CaY₂Te₃ in P-3m1, No. 164, neutral Va_Te (next to 6 Y), 24-atom host supercell | PBEsol+SOC | near-Fermi-level density of states (DOS, window half-width ≈ 0.4 eV): 0.496 states/eV per atom
Sc₅Sb₄Bi in Immm, No. 71, Sn_Sb (site 2 of 2), doped with 25% tin | DFT (LDA) | near-Fermi-level density of states (DOS, window half-width ≈ 0.4 eV): 0.370 states/eV per atom
Ti₄C₃Sb in C2/m, No. 12 | DFT (PBEsol) | near-Fermi-level density of states (DOS, window half-width ≈ 0.4 eV): 0.558 states/eV per atom
YGe in Pnma, No. 62 | SOGGA | near-Fermi-level density of states (DOS, window half-width ≈ 0.4 eV): 0.495 states/eV per atom
Mn₃Cr₈Si₅ in Pm-3m, No. 221 | DFT (LDA) (remark: doubtful) | near-Fermi-level density of states (DOS, window half-width ≈ 0.4 eV): 1.406 states/eV per atom | spin polarisation in the vicinity of the Fermi level: -25.07 % | maximum atom-resolved spin moment: 1.435 μ_B
Y2NiAl4Si2 in I4/mmm, neutral Y vacancy, 36-atom cell | DFT (PBEsol) (remark: doubtful: it relaxed to a cell whose proportions differ from the given one's by over 8%) | near-Fermi-level density of states (DOS, window half-width ≈ 0.4 eV): 0.323 states/eV per atom
Sc₆RuBi₂ in P-62m, No. 189, neutral Hᵢ, 27-atom host supercell | r2SCAN+SOC | near-Fermi-level density of states (DOS, window half-width ≈ 0.4 eV): 0.818 states/eV per atom
Ba₅Bi₃O in Fmmm, No. 69, neutral Va_Ba (12-fold site), 36-atom host supercell | vdW-DF2 | near-Fermi-level density of states (DOS, window half-width ≈ 0.4 eV): 0.228 states/eV per atom
Zr₂Pt₉Sn in P4/mmm, No. 123, neutral Sn_Pt (site 2 of 4), 24-atom host supercell | DFT (PBEsol) | near-Fermi-level density of states (DOS, window half-width ≈ 0.4 eV): 0.521 states/eV per atom
UPtAl in P-62m, No. 189, neutral Va_Pt (next to 6 Al and 3 U), 27-atom host supercell | MS-B86bl | near-Fermi-level density of states (DOS, window half-width ≈ 0.4 eV): 1.680 states/eV per atom | spin polarisation in the vicinity of the Fermi level: 60.07 % | total spin moment ms of the cell: 18.7 μ_B | maximum atom-resolved spin moment: 2.059 μ_B
Ta2V3Rh in P63/mmc | DFT (PBEsol) | near-Fermi-level density of states (DOS, window half-width ≈ 0.4 eV): 0.948 states/eV per atom
CeCoSi₂ in Cmcm, No. 63 | SOGGA (remark: doubtful: the result may have an error that comes from the set-up or the analysis) | near-Fermi-level density of states (DOS, window half-width ≈ 0.4 eV): 1.119 states/eV per atom
Ba₃Zn₂Sn₂ in C2/m, No. 12, neutral Va_Zn, 28-atom host supercell | DFT (PBEsol) | near-Fermi-level density of states (DOS, window half-width ≈ 0.4 eV): 0.677 states/eV per atom
CoPd3 in I4/mmm, Li substituting for Pd (site 2 of 2), 1 in 24 | DFT (PBEsol) | near-Fermi-level density of states (DOS, window half-width ≈ 0.4 eV): 1.237 states/eV per atom | spin polarisation in the vicinity of the Fermi level: -53.82 % | total spin moment ms of the cell: 22.38 μ_B | maximum atom-resolved spin moment: 2.075 μ_B
Zr₆N₆Te₂S in P-31m, No. 162 | DFT (PBEsol) | near-Fermi-level density of states (DOS, window half-width ≈ 0.4 eV): 0.081 states/eV per atom | Hill shear modulus: 75.27 GPa | VRH-averaged elastic modulus E: 193.7 GPa | frequency of the highest optical mode at Γ in the computed cell: 641.9 1/cm | Hill-averaged Poisson ratio: 0.286 | longitudinal sound velocity vl (polycrystalline): 6.234 km s⁻¹
CsCl-type RuAl, Be_Al, doped with 12.5% beryllium | rev-vdW-DF2 (remark: doubtful) | near-Fermi-level density of states (DOS, window half-width ≈ 0.4 eV): 0.829 states/eV per atom
Ta₅W₃ in P4/mmm, No. 123, neutral W_Ta (site 2 of 3), 32-atom host supercell | AM05 | near-Fermi-level density of states (DOS, window half-width ≈ 0.4 eV): 0.867 states/eV per atom
TaCo2 in Fd-3m, In substituting for Co, 1 in 16 | DFT (PBEsol) | near-Fermi-level density of states (DOS, window half-width ≈ 0.4 eV): 1.351 states/eV per atom | spin polarisation in the vicinity of the Fermi level: -0.82 % | maximum atom-resolved spin moment: 0.027 μ_B
4Hb-TaS₂ in P6₃/mmc, No. 194, Sb_S (site 1 of 2), 1/24 substitution | r2SCAN+D3(BJ) | near-Fermi-level density of states (DOS, window half-width ≈ 0.4 eV): 0.499 states/eV per atom
Fe₃IrSi₄ in R3, No. 146 | DFT (r2SCAN) | near-Fermi-level density of states (DOS, window half-width ≈ 0.4 eV): 0.489 states/eV per atom | spin polarisation in the vicinity of the Fermi level: -58.02 % | maximum atom-resolved spin moment: 1.250 μ_B
LaPd₄Ga in Cmmm, No. 65, Zn_Ga, 1/6 substitution | optB88-vdW | near-Fermi-level density of states (DOS, window half-width ≈ 0.4 eV): 0.346 states/eV per atom
Pt₁₃Ag₃ in P-6m2, No. 187, Au_Pt (next to 2 Ag and 10 Pt), 1/26 substitution | DFT (r2SCAN) | near-Fermi-level density of states (DOS, window half-width ≈ 0.4 eV): 0.985 states/eV per atom
SrMgPt₂Si₂ in P-3m1, No. 164, neutral Mgᵢ, 54-atom host supercell | DFT (r2SCAN) | near-Fermi-level density of states (DOS, window half-width ≈ 0.4 eV): 0.339 states/eV per atom
Ca5Mg4Y in P4/mmm, neutral Y vacancy, 40-atom cell | mBEEF | near-Fermi-level density of states (DOS, window half-width ≈ 0.4 eV): 0.919 states/eV per atom
ScMnFe₂C in P4/mmm, No. 123 | SCAN+rVV10 | near-Fermi-level density of states (DOS, window half-width ≈ 0.4 eV): 0.751 states/eV per atom | spin polarisation in the vicinity of the Fermi level: -52.83 % | maximum atom-resolved spin moment: 1.972 μ_B
Zr₂Ni₃Sn₂ in R3m, No. 160, neutral Va_Zr (11-fold site), 28-atom host supercell | hybrid DFT (HSE06) | near-Fermi-level density of states (DOS, window half-width ≈ 0.4 eV): 0.356 states/eV per atom
Cu₅SbAs₂Se₈ in P1, No. 1, two widely spaced dopants | optPBE-vdW | near-Fermi-level density of states (DOS, window half-width ≈ 0.4 eV): 0.453 states/eV per atom
Y5ZrN6 in C2/m | r2SCAN+D3(BJ) | near-Fermi-level density of states (DOS, window half-width ≈ 0.4 eV): 0.127 states/eV per atom
Pd₆AgSb in P4/mmm, No. 123 | BEEF-vdW | near-Fermi-level density of states (DOS, window half-width ≈ 0.4 eV): 0.767 states/eV per atom
TiTaAlC in P-6m2, No. 187 | r2SCAN+D3(BJ)+SOC | near-Fermi-level density of states (DOS, window half-width ≈ 0.4 eV): 0.320 states/eV per atom
MgSc₆Ir₅ in C2/m, No. 12 | r2SCAN+rVV10 | near-Fermi-level density of states (DOS, window half-width ≈ 0.4 eV): 0.332 states/eV per atom
La₄Bi₂AsN₂ in C2/m, No. 12, In_Bi, 1/6 substitution | DFT (r2SCAN) | near-Fermi-level density of states (DOS, window half-width ≈ 0.4 eV): 0.233 states/eV per atom